Relaxed structures from a DFT study of W(CH3) adsorbed on Si-terminated tetragonal WSi2(112) precovered with 14.5 Si per nm²

They can include metastable forms and reference structures, such as a clean host or a free molecule. Learned potentials proposed many of the starting structures, and made any amorphous part.

A slab (CH3Si78W25), relaxed in rev-vdW-DF2 with the first 48 atoms held:
107
Lattice="12.8777 0 0 -3.2607 9.6582 0 0 0 27.5" pbc="T T F"
Si 3.079 3.092 6
Si 9.518 3.092 6
Si -0.154 6.311 6
Si 6.285 6.311 6
Si 3.051 9.531 6
Si 9.49 9.531 6
Si 5.51 2.3 6.67
Si 11.949 2.3 6.67
Si 2.276 5.519 6.67
Si 8.715 5.519 6.67
Si -0.957 8.739 6.67
Si 5.482 8.739 6.67
W 1.479 1.485 7.322
W 7.918 1.485 7.322
W 4.685 4.705 7.322
W 11.124 4.705 7.322
W 1.451 7.924 7.322
W 7.89 7.924 7.322
Si 3.887 0.671 7.973
Si 10.326 0.671 7.973
Si 0.654 3.89 7.973
Si 7.093 3.89 7.973
Si 3.86 7.109 7.973
Si 10.299 7.109 7.973
Si 3.085 3.098 8.643
Si 9.524 3.098 8.643
Si -0.148 6.317 8.643
Si 6.29 6.317 8.643
Si 3.057 9.537 8.643
Si 9.496 9.537 8.643
W 5.493 2.283 9.294
W 11.932 2.283 9.294
W 2.26 5.503 9.294
W 8.699 5.503 9.294
W -0.973 8.722 9.294
W 5.465 8.722 9.294
Si 1.462 1.468 9.946
Si 7.901 1.468 9.946
Si 4.668 4.688 9.946
Si 11.107 4.688 9.946
Si 1.435 7.907 9.946
Si 7.874 7.907 9.946
Si 3.893 0.676 10.616
Si 10.332 0.676 10.616
Si 0.66 3.896 10.616
Si 7.099 3.896 10.616
Si 3.866 7.115 10.616
Si 10.304 7.115 10.616
W 9.49 9.529 11.238
W 3.084 3.094 11.309
W 9.519 3.087 11.26
W -0.161 6.323 11.269
W 3.049 9.507 11.306
W 6.281 6.321 11.377
Si 5.526 2.252 11.905
Si 11.944 2.274 11.896
Si 2.264 5.503 11.916
Si 8.698 5.509 11.922
Si 5.461 8.724 11.913
Si -1.03 8.754 11.941
Si 1.451 1.463 12.577
Si 4.686 4.692 12.625
Si 11.116 4.696 12.597
Si 7.964 7.983 12.578
Si 7.929 1.442 12.685
Si 1.431 7.94 12.684
W 3.865 0.711 13.248
W 10.378 0.709 13.216
W 7.163 3.832 13.214
W 0.652 3.921 13.189
W 3.834 7.096 13.332
W 10.309 7.103 13.266
Si 9.633 3.087 13.808
Si -0.197 6.252 13.796
Si 2.945 3.068 13.936
Si 3.078 9.524 13.941
Si 6.26 6.281 14.014
Si -0.501 1.873 14.448
Si 5.32 2.731 14.486
Si 8.939 5.343 14.54
Si -0.722 8.526 14.52
Si 5.616 8.79 14.497
Si 2.06 5.651 14.639
Si 8.896 8.797 14.767
Si 7.778 2.835 15.537
Si 2.703 1.195 15.594
Si -0.489 4.156 15.618
Si 9.704 1.307 15.746
Si 4.508 5.863 15.728
Si -1.865 6.191 15.834
Si 5.063 0.592 15.903
W 6.911 5.085 16.146
Si 7.243 7.568 16.057
Si 3.48 7.948 16.093
Si 0.458 0.613 16.293
Si 3.471 3.712 16.274
Si 1.341 7.001 16.672
Si 11.634 2.259 16.945
Si -0.766 8.127 16.922
Si 5.596 2.73 16.98
Si 1.407 4.699 16.982
Si 9.171 5.222 17.03
Si 5.533 9.018 16.959
C 6.165 5.311 18.282
H 5.101 5.058 18.433
H 6.287 6.357 18.609
H 6.743 4.681 18.978

A slab (CH3Si78W25), relaxed in rev-vdW-DF2 with the first 48 atoms held:
107
Lattice="12.8777 0 0 -3.2607 9.6582 0 0 0 27.5" pbc="T T F"
Si 3.079 3.092 6
Si 9.518 3.092 6
Si -0.154 6.311 6
Si 6.285 6.311 6
Si 3.051 9.531 6
Si 9.49 9.531 6
Si 5.51 2.3 6.67
Si 11.949 2.3 6.67
Si 2.276 5.519 6.67
Si 8.715 5.519 6.67
Si -0.957 8.739 6.67
Si 5.482 8.739 6.67
W 1.479 1.485 7.322
W 7.918 1.485 7.322
W 4.685 4.705 7.322
W 11.124 4.705 7.322
W 1.451 7.924 7.322
W 7.89 7.924 7.322
Si 3.887 0.671 7.973
Si 10.326 0.671 7.973
Si 0.654 3.89 7.973
Si 7.093 3.89 7.973
Si 3.86 7.109 7.973
Si 10.299 7.109 7.973
Si 3.085 3.098 8.643
Si 9.524 3.098 8.643
Si -0.148 6.317 8.643
Si 6.29 6.317 8.643
Si 3.057 9.537 8.643
Si 9.496 9.537 8.643
W 5.493 2.283 9.294
W 11.932 2.283 9.294
W 2.26 5.503 9.294
W 8.699 5.503 9.294
W -0.973 8.722 9.294
W 5.465 8.722 9.294
Si 1.462 1.468 9.946
Si 7.901 1.468 9.946
Si 4.668 4.688 9.946
Si 11.107 4.688 9.946
Si 1.435 7.907 9.946
Si 7.874 7.907 9.946
Si 3.893 0.676 10.616
Si 10.332 0.676 10.616
Si 0.66 3.896 10.616
Si 7.099 3.896 10.616
Si 3.866 7.115 10.616
Si 10.304 7.115 10.616
W 3.084 3.076 11.304
W 9.513 3.078 11.263
W -0.168 6.333 11.288
W 6.297 6.32 11.336
W 3.038 9.521 11.317
W 9.492 9.535 11.255
Si 5.5 2.253 11.901
Si 11.917 2.289 11.883
Si 2.268 5.509 11.893
Si 8.725 5.493 11.89
Si 5.47 8.719 11.919
Si -1.03 8.741 11.965
Si 7.948 7.963 12.518
Si 1.46 1.472 12.635
Si 4.698 4.692 12.624
Si 11.104 4.69 12.65
Si 7.91 1.461 12.685
Si 1.441 7.946 12.674
W 10.36 0.691 13.246
W 0.644 3.945 13.155
W 7.143 3.871 13.196
W 3.866 7.107 13.261
W 10.307 7.07 13.299
W 3.868 0.695 13.357
Si -0.14 6.306 13.831
Si 9.575 3.104 13.854
Si 3.008 3.251 13.908
Si 6.282 6.232 13.956
Si 2.96 9.475 14.017
Si -0.478 1.923 14.36
Si 5.437 2.587 14.495
Si 8.642 5.479 14.49
Si 2.161 5.669 14.501
Si 5.31 9.075 14.495
Si -0.892 8.603 14.587
Si 8.641 8.823 14.679
Si 2.697 1.695 15.637
Si 10.762 5.874 15.645
Si -0.377 4.18 15.655
Si 4.639 6.097 15.679
Si 9.703 1.48 15.81
Si 7.741 3.196 15.79
Si 4.57 0.301 16.078
Si 7.212 7.191 16.078
Si 0.577 0.881 16.215
Si 3.755 3.89 16.321
Si 3.447 8.064 16.395
W -2.715 8.113 16.486
Si 1.631 5.029 16.73
Si 5.588 2.399 16.909
Si 8.616 5.371 16.908
Si 5.637 8.961 16.877
Si 11.692 2.331 16.988
Si -0.255 8.232 16.954
Si 1.689 7.148 17.708
C 9.527 8.267 18.548
H 8.425 8.256 18.642
H 9.907 7.393 19.107
H -2.977 9.169 19.058

A slab (CH3Si78W25), relaxed in rev-vdW-DF2 with the first 48 atoms held:
107
Lattice="12.8777 0 0 -3.2607 9.6582 0 0 0 27.5" pbc="T T F"
Si 3.079 3.092 6
Si 9.518 3.092 6
Si -0.154 6.311 6
Si 6.285 6.311 6
Si 3.051 9.531 6
Si 9.49 9.531 6
Si 5.51 2.3 6.67
Si 11.949 2.3 6.67
Si 2.276 5.519 6.67
Si 8.715 5.519 6.67
Si -0.957 8.739 6.67
Si 5.482 8.739 6.67
W 1.479 1.485 7.322
W 7.918 1.485 7.322
W 4.685 4.705 7.322
W 11.124 4.705 7.322
W 1.451 7.924 7.322
W 7.89 7.924 7.322
Si 3.887 0.671 7.973
Si 10.326 0.671 7.973
Si 0.654 3.89 7.973
Si 7.093 3.89 7.973
Si 3.86 7.109 7.973
Si 10.299 7.109 7.973
Si 3.085 3.098 8.643
Si 9.524 3.098 8.643
Si -0.148 6.317 8.643
Si 6.29 6.317 8.643
Si 3.057 9.537 8.643
Si 9.496 9.537 8.643
W 5.493 2.283 9.294
W 11.932 2.283 9.294
W 2.26 5.503 9.294
W 8.699 5.503 9.294
W -0.973 8.722 9.294
W 5.465 8.722 9.294
Si 1.462 1.468 9.946
Si 7.901 1.468 9.946
Si 4.668 4.688 9.946
Si 11.107 4.688 9.946
Si 1.435 7.907 9.946
Si 7.874 7.907 9.946
Si 3.893 0.676 10.616
Si 10.332 0.676 10.616
Si 0.66 3.896 10.616
Si 7.099 3.896 10.616
Si 3.866 7.115 10.616
Si 10.304 7.115 10.616
W 9.491 9.524 11.22
W 3.088 3.088 11.323
W 9.519 3.097 11.327
W -0.168 6.318 11.291
W 6.28 6.316 11.329
W 3.04 9.52 11.302
Si 5.518 2.264 11.899
Si 11.927 2.278 11.913
Si 2.256 5.501 11.917
Si 8.71 5.506 11.932
Si -1.031 8.74 11.929
Si 5.474 8.713 11.911
Si 1.445 1.443 12.583
Si 4.685 4.718 12.613
Si 11.12 4.678 12.62
Si 7.951 7.983 12.555
Si 7.928 1.476 12.713
Si 1.421 7.931 12.672
W 3.872 0.709 13.248
W 10.393 0.683 13.203
W 0.671 3.89 13.175
W 7.115 3.904 13.222
W 3.826 7.127 13.296
W 10.313 7.103 13.262
Si -0.187 6.215 13.895
Si 3.017 9.529 13.91
Si 2.964 3.063 13.954
Si 9.452 3.065 14.031
Si 6.284 6.269 13.952
Si -0.423 1.72 14.413
Si 5.386 2.608 14.484
Si -0.795 8.578 14.502
Si 5.353 9.079 14.452
Si 8.799 5.506 14.607
Si 2.108 5.679 14.574
Si 8.92 8.805 14.702
Si -0.434 4.065 15.522
Si 2.728 1.229 15.593
Si 9.969 1.314 15.722
Si 4.713 5.985 15.697
Si -1.847 6.148 15.742
Si 7.399 3.67 15.829
Si 4.982 0.46 15.941
Si 7.208 7.467 15.896
Si 3.438 7.937 16.05
Si 3.725 3.826 16.178
Si 0.614 0.387 16.403
W 9.919 3.885 16.434
Si 1.298 6.985 16.667
Si 1.521 4.677 16.849
Si 11.899 2.117 16.893
Si -0.864 8.078 16.896
Si 5.549 9.035 16.858
Si 5.614 2.536 16.984
Si 8.127 5.623 17.065
C 9.249 3.131 18.394
H 9.451 2.064 18.576
H 8.206 3.332 18.688
H 9.896 3.717 19.08

A slab (CH3Si78W25), relaxed in rev-vdW-DF2 with the first 48 atoms held:
107
Lattice="12.8777 0 0 -3.2607 9.6582 0 0 0 27.5" pbc="T T F"
Si 3.079 3.092 6
Si 9.518 3.092 6
Si -0.154 6.311 6
Si 6.285 6.311 6
Si 3.051 9.531 6
Si 9.49 9.531 6
Si 5.51 2.3 6.67
Si 11.949 2.3 6.67
Si 2.276 5.519 6.67
Si 8.715 5.519 6.67
Si -0.957 8.739 6.67
Si 5.482 8.739 6.67
W 1.479 1.485 7.322
W 7.918 1.485 7.322
W 4.685 4.705 7.322
W 11.124 4.705 7.322
W 1.451 7.924 7.322
W 7.89 7.924 7.322
Si 3.887 0.671 7.973
Si 10.326 0.671 7.973
Si 0.654 3.89 7.973
Si 7.093 3.89 7.973
Si 3.86 7.109 7.973
Si 10.299 7.109 7.973
Si 3.085 3.098 8.643
Si 9.524 3.098 8.643
Si -0.148 6.317 8.643
Si 6.29 6.317 8.643
Si 3.057 9.537 8.643
Si 9.496 9.537 8.643
W 5.493 2.283 9.294
W 11.932 2.283 9.294
W 2.26 5.503 9.294
W 8.699 5.503 9.294
W -0.973 8.722 9.294
W 5.465 8.722 9.294
Si 1.462 1.468 9.946
Si 7.901 1.468 9.946
Si 4.668 4.688 9.946
Si 11.107 4.688 9.946
Si 1.435 7.907 9.946
Si 7.874 7.907 9.946
Si 3.893 0.676 10.616
Si 10.332 0.676 10.616
Si 0.66 3.896 10.616
Si 7.099 3.896 10.616
Si 3.866 7.115 10.616
Si 10.304 7.115 10.616
W 9.485 9.533 11.239
W 3.082 3.088 11.334
W 9.513 3.092 11.275
W -0.172 6.325 11.296
W 6.291 6.32 11.33
W 3.053 9.512 11.289
Si 5.506 2.254 11.887
Si 11.92 2.291 11.926
Si 2.254 5.506 11.919
Si 8.712 5.512 11.904
Si 5.475 8.716 11.915
Si -1.036 8.732 11.957
Si 1.429 1.471 12.529
Si 4.702 4.719 12.598
Si 7.954 8 12.563
Si 7.93 1.463 12.657
Si 11.099 4.697 12.673
Si 1.425 7.932 12.656
W 3.894 0.689 13.236
W 0.641 3.934 13.218
W 7.114 3.863 13.192
W 10.359 0.695 13.256
W 3.847 7.114 13.266
W 10.296 7.103 13.331
Si -0.204 6.304 13.848
Si 9.538 3.124 13.862
Si 3.055 3.188 13.94
Si 6.295 6.207 13.929
Si 3.016 9.513 13.904
Si -0.522 1.817 14.498
Si 5.465 2.449 14.486
Si 8.675 5.478 14.51
Si 5.375 9.03 14.486
Si 2.035 5.809 14.571
Si -0.892 8.653 14.663
Si 8.663 8.673 14.855
Si 2.008 1.419 15.086
Si -0.546 4.079 15.645
Si 4.676 6.144 15.686
Si 4.603 0.396 15.846
Si 9.539 1.479 15.796
Si 7.684 3.234 15.801
Si 10.762 5.99 15.853
Si 3.906 3.92 16.132
Si 7.07 7.185 16.083
Si 3.275 8.129 16.089
Si 0.122 0.443 16.477
Si 1.635 4.512 16.677
Si 8.54 5.348 16.921
Si -0.67 7.602 16.922
Si 5.449 8.962 16.881
Si 11.502 2.23 16.992
Si 5.567 2.371 16.961
Si 1.531 6.766 17.018
W 2.485 0.323 17.182
C 2.421 1.349 19.028
H 2.452 2.45 18.975
H 3.322 1.009 19.584
H 1.536 1.053 19.62
